Computed values

Compound & Space group & System & Theory & Remark & Result \\
\hline
cinnabar-type mercury(II) telluride & - & substitutional P on the Hg site, 1 in 12 & r2SCAN meta-GGA & - & length of lattice vector a 4.597 angstrom; unit-cell parameter c 10.44 angstrom; average distance from the dopant site to its 2 nearest neighbors 2.494 angstrom; volumetric strain based on volume per atom -1.600 % \\
hexagonal calcium ruthenium trioxide & P6322 & - & DFT (PBEsol) & - & compression modulus 117 GPa \\
cubic MnRh2Al intermetallic & Fm-3m & (110) face, 8.4 Å film & MVS & - & density of states N(E) averaged over approximately E_F ± 0.2 eV 0.511 states/eV per atom; spin polarization around the Fermi energy 20.45 %; maximum spin magnetic moment on a single atom 4.209 μB \\
orthorhombic beryllium silicon nitride & - & substitutional As on the Si site, 1 in 8 & DFT (PBEsol) & - & total spin magnetic moment of the cell 1 μB; maximum spin magnetic moment on a single atom 0.197 μB \\
YScZnIn & F-43m & (110) surface, 7.5 Å film & r²SCAN+rVV10 & - & γ_surf 1.29 J/m2 \\
orthorhombic Hg3Se2Te & Pmm2 & substitutional Sb on the Te site, 1 in 4 & r²SCAN+SOC & doubtful: it includes the strain energy of another functional's geometry & energy of substitution 0.92 eV \\
tetragonal La2AuAl7 intermetallic & P4mm & neutral Au-site vacancy, 40-atom cell, from the pure elements & MS-PBEl & doubtful: it includes the strain energy of another functional's geometry & formation enthalpy 2.59 eV \\
AcLaS4 & Cm & - & SCAN & doubtful: it includes the strain energy of another functional's geometry & ΔH_f -2.13 eV atom⁻¹ \\